amorphous In-Ga-Zn oxide (In:Ga:Zn = 2:1:1), O atom (bonded to 3 In and 1 Zn; 3.46 Å from the defect) at an O vacancy (charge 0; the missing O was bonded to 1 In and 2 Ga; nearest metals In at 1.5 Å, Ga at 1.7 Å, Ga at 2.8 Å, Zn at 3.2 Å and Zn at 3.3 Å)
functional: DFT-r2SCAN
remark: not checked against measurements; a learned potential made the glass; with the core hole its sign may differ
ΔE_B(O 1s, initial state) with respect to the pristine-film O average: 0.25 eV
O 1s BE shift (initial state only, same atom, defective minus pristine): -0.26 eV

a-In–Ga–Zn–O with cation ratio In:Ga:Zn = 1:3:2, O atom (of a hydroxyl; neighbours Ga at 1.87 Å (which has 5 O); H at 0.969 Å; 0.97 Å from the defect) at interstitial H (charge -1; as a hydroxyl; nearest metals Ga at 2.4 Å, Zn at 2.6 Å, In at 3.0 Å, Ga at 3.1 Å and Zn at 3.3 Å)
functional: DFT-r2SCAN
remark: not checked against measurements; a learned potential made the glass; metals trap two of the electrons, and in HSE06 such forms are almost never as stable as charge +1; includes a lasting rearrangement of the glass; without the cell's charged background, about 0.2 eV higher per unit of positive charge; with the core hole its sign may differ
ΔE_B(O 1s, initial state) with respect to the pristine-film O average: 0.29 eV
O 1s BE shift (initial state only, same atom, defective minus pristine): 1.09 eV